DFT results

According to DFT-PBEsol, the (110) surface of CoAgAl2 [Fm-3m] (8.5 Å film) has a surface energy per unit area of 1.22 J/m².
According to r2SCAN+SOC, a (110)-oriented surface of Mg₃Zn₂In intermetallic [P4/mmm] (film 9.2 angstroms in thickness) (remark: doubtful: it includes the strain energy of another functional's geometry) has a surface energy per unit area of 0.76 J/m².
At the N12 level, a (112̄0)-oriented surface of CaScBi₂ intermetallic [R3̄m] (film 12.7 angstroms in thickness) (remark: doubtful: it includes the strain energy of another functional's geometry) shows a surface energy per unit area of 0.63 J/m².
According to DFT-PBEsol, a (110)-oriented surface of NbWO₄ (niobium tungsten oxide) [I4₁md] (film 4.9 angstroms in thickness) has a surface energy per unit area of 1.42 J/m².
According to DFT-r2SCAN, the (101) surface of YAg8 [I4/mmm] (7.6 Å film) has a surface energy per unit area of 0.98 J/m².
At the BLYP level, the (101) surface of CoGe2 [I4/mcm] (3.8 Å film) (remark: doubtful: it includes the strain energy of another functional's geometry) shows a surface energy per unit area of 0.43 J/m².
At the EAM (force field) level, a (100)-oriented surface of AgCu intermetallic [P4/nmm] (film 8.5 angstroms in thickness) shows a surface energy per unit area of 1.16 J/m².
At the DFT-PBEsol level, a (100)-oriented surface of Ag₂GaBS₄ [I4̄] (film 11.0 angstroms in thickness) shows a surface energy per unit area of 0.73 J/m².
According to HSE12, a (0001)-oriented surface of VRh₃ intermetallic [P6₃/mmc] (film 8.5 angstroms in thickness) (remark: doubtful: it includes the strain energy of another functional's geometry) has a surface energy per unit area of 2.64 J/m².
According to DFT-PBEsol, a (101̄0)-oriented surface of Co₃AuSn₂ intermetallic [P3̄m1] (film 11.2 angstroms in thickness) has a surface energy per unit area of 1.47 J/m².
At the DFT-PBEsol level, a (010)-oriented surface of NiCu₄Al₂ intermetallic [Cm] (film 3.6 angstroms in thickness) shows a surface energy per unit area of 1.84 J/m².
At the HSE03 level, a (010)-oriented surface of InGa₃N₂As₂ [Cm] (film 9.0 angstroms in thickness) (remark: doubtful: it includes the strain energy of another functional's geometry) shows a surface energy per unit area of -0.26 J/m².